DFT results

TiBr4 adsorbed on fluorinated α-Al2O3(0001), with 15.3 bridging F per nm² (coverage 0.73 per nm², intact) was studied in RPBE-D3//r2SCAN+rVV10 (remark: not checked against measurements), where its adsorption energy, defined as E(adsorbate/surface) − E(surface) − E(free adsorbate) equals -0.43 eV.
Within r2SCAN+rVV10, TiCl4 adsorbed on fluorinated anatase TiO2(001), with 4.7 terminal F per nm² (molecular adsorption, coverage 0.78 nm⁻²) (remark: not checked against measurements; the real surface's reconstruction is left out) is found to have an adsorption energy, defined as E(adsorbate/surface) − E(surface) − E(free adsorbate) of -1.37 eV.
MoO2Cl2 adsorbed on a free monolayer of MoS2, with one top S in 16 missing (coverage 0.72 per nm², intact) was studied in ωB97M-V//r2SCAN+rVV10 (remark: not checked against measurements; at best metastable, as a reacted form is lower in r2SCAN+rVV10), where its adsorption energy, defined as E(adsorbate/surface) − E(surface) − E(free adsorbate) equals -0.57 eV.
Within r2SCAN+rVV10, B2H6 adsorbed on Ru(0001), with a full layer of H in fcc hollows (coverage 0.99 per nm², intact) (remark: not checked against measurements) is found to have an adsorption energy, defined as E(adsorbate/surface) − E(surface) − E(free adsorbate) of -0.25 eV.
Within RPBE//rev-vdW-DF2, SiHF3/PtSi(011), Si-terminated, axes b < a < c (remark: the same calculation in rev-vdW-DF2 missed its lab check) is found to have an energy of adsorption (negative = exothermic) of 0.10 eV and a ΔE_form with HF, SiH4 and H2 gases as the energy reference of -3.42 eV.
Within RPBE-D3//r2SCAN+rVV10, adsorption structure of HCOOH on dehydrated a-SiO2 bearing 1.4 free OH nm⁻² and strained, surface-exposed silicon atoms (molecular adsorption, coverage 0.69 nm⁻²) (remark: the same calculation in r2SCAN+rVV10 missed its lab check; one small patch, and a learned potential made the glass; the surface is metastable, as it has a lower form; at best metastable, as a reacted form is lower in r2SCAN+rVV10) is found to have an adsorption energy, defined as E(adsorbate/surface) − E(surface) − E(free adsorbate) of -0.70 eV.
Within rev-vdW-DF2, C2H2 adsorbed on Ru/Si-terminated CsCl-type RuSi(110) (remark: this method missed its lab check) is found to have an energy of adsorption (negative = exothermic) of -1.87 eV and an energy of formation from CH4(g) and H2(g) of 2.63 eV.
ZnEt2 adsorbed on a free monolayer of WS2 (molecular adsorption, coverage 0.72 nm⁻²) was studied in RPBE-D3//r2SCAN+rVV10 (remark: not checked against measurements), where its adsorption energy, defined as E(adsorbate/surface) − E(surface) − E(free adsorbate) equals -0.63 eV.
HCl adspecies on the Si termination of Mo3Si(110) was studied in rev-vdW-DF2 (remark: this method missed its lab check), where its energy of adsorption (negative = exothermic) equals -0.29 eV.
N2 adsorbed on Si(111), with one H on each top Si atom (coverage 0.87 per nm², intact) was studied in r2SCAN+rVV10 (remark: not checked against measurements), where its adsorption energy, defined as E(adsorbate/surface) − E(surface) − E(free adsorbate) equals -0.06 eV.
Within rev-vdW-DF2//r2SCAN+rVV10, AlMe3 adsorbed on bare amorphous HfO2 (molecular adsorption, coverage 0.84 nm⁻²) (remark: not checked against measurements; one small patch, and a learned potential made the glass; counts from the monomer, though the vapour can be largely dimers) is found to have an adsorption energy, defined as E(adsorbate/surface) − E(surface) − E(free adsorbate) of -2.03 eV.
F atom adsorbed on Mo(110) at a B precoverage of 23.2 nm⁻² (surface cell area 1.12 nm²) was studied in r2SCAN+rVV10//rev-vdW-DF2 (remark: the same calculation in rev-vdW-DF2 missed its lab check on clean surfaces), where its energy of adsorption (negative = exothermic) equals -4.93 eV and its adsorption energy relative to that on the clean surface (positive = destabilized) equals 0.22 eV.
Within rev-vdW-DF2, Al(CH3CH(CH2)CH3)Cl2 adsorbed on Al-terminated Al3Ta(110) (remark: this method missed its lab check) is found to have an energy of adsorption (negative = exothermic) of -2.16 eV and a formation energy (reference phases: Al(s), CH4(g), HCl(g), H2(g)) of -1.78 eV.
CH3OH adsorbed on Co/Si-terminated CoSi2(110) was studied in RPBE//rev-vdW-DF2 (remark: the same calculation in rev-vdW-DF2 missed its lab check), where its energy of adsorption (negative = exothermic) equals -0.18 eV and its ΔE_form with CH4, H2O and H2 gases as the energy reference equals 1.11 eV.
Within vdW-DF2, BH3 on clean Co(0001) (molecular adsorption, coverage 1.19 nm⁻²) (remark: the same calculation in r2SCAN+rVV10 missed its lab check; counts from the monomer, though the vapour can be largely dimers) is found to have an adsorption energy, defined as E(adsorbate/surface) − E(surface) − E(free adsorbate) of -1.26 eV.
H2O on the clean TiO2-terminated tetragonal SrTiO3(001) surface (molecular adsorption, coverage 0.83 nm⁻²) was studied in r2SCAN+rVV10 (remark: the real surface's reconstruction is left out), where its adsorption energy, defined as E(adsorbate/surface) − E(surface) − E(free adsorbate) equals -1.01 eV.
HNEt2 adsorbed on hydroxylated monoclinic ZrO2(-111), with 4.5 bridging OH per nm² (coverage 0.75 per nm², intact) was studied in r2SCAN+rVV10 (remark: not checked against measurements), where its adsorption energy, defined as E(adsorbate/surface) − E(surface) − E(free adsorbate) equals -1.35 eV.
Rh(C2H4)2(acac) adsorbed on Rh(111) precovered with 15.9 Si per nm² (1.57 nm² cell, acac: acetylacetonate) was studied in r2SCAN+rVV10//rev-vdW-DF2 (remark: the same calculation in rev-vdW-DF2 missed its lab check on clean surfaces; the slab's lower magnetic state isn't used), where its energy of adsorption (negative = exothermic) equals -1.06 eV.
Within RPBE, clean NiAl(110) with adsorbed NO (molecular adsorption, coverage 1.08 nm⁻²) (remark: the same calculation in r2SCAN+rVV10 missed its lab check) is found to have an adsorption energy, defined as E(adsorbate/surface) − E(surface) − E(free adsorbate) of -1.20 eV.
Within rev-vdW-DF2, CH3CH(CH3)NCHCHNC(CH2)CH3 adsorbed on Al/Co-terminated CoAl(110) (remark: this method missed its lab check) is found to have an energy of adsorption (negative = exothermic) of -3.95 eV and a ΔE_form with CH4, NH3 and H2 gases as the energy reference of 5.67 eV.
ZnCl2 on the (111) surface of nickel was studied in optB88-vdW//rev-vdW-DF2 (remark: the same calculation in rev-vdW-DF2 missed its lab check; some starts fell apart, so it may be short-lived), where its energy of adsorption (negative = exothermic) equals -1.75 eV and its ΔE_f (vs. Zn(s), HCl(g), H2(g)) equals -2.62 eV.
adsorbed SiF4 on the clean (001) surface of C54-TiSi2 (molecular adsorption, coverage 0.64 nm⁻²) was studied in r2SCAN+rVV10 (remark: not checked against measurements; the thin slab distorts; the surface is metastable, as it has a lower form; a bond of the surface opens), where its adsorption energy, defined as E(adsorbate/surface) − E(surface) − E(free adsorbate) equals -1.41 eV.
CoCp(CO)2 adsorbed on Ir(111), with a quarter layer of O in fcc hollows (2×2) (coverage 0.98 per nm², intact) was studied in r2SCAN+rVV10 (remark: not checked against measurements; partly dissociated, with a bond stretched by over 18%; at best metastable, as a reacted form is lower in r2SCAN+rVV10; a bond of the surface opens), where its adsorption energy, defined as E(adsorbate/surface) − E(surface) − E(free adsorbate) equals -2.39 eV.
Hf(NMe2)4 adsorbed on GaN(0001), with NH2 on three in four of the top Ga atoms and NH3 on the rest (molecular adsorption, coverage 0.95 nm⁻²) was studied in rev-vdW-DF2//r2SCAN+rVV10 (remark: not checked against measurements; the slab has an unscreened polarization field), where its adsorption energy, defined as E(adsorbate/surface) − E(surface) − E(free adsorbate) equals -0.60 eV.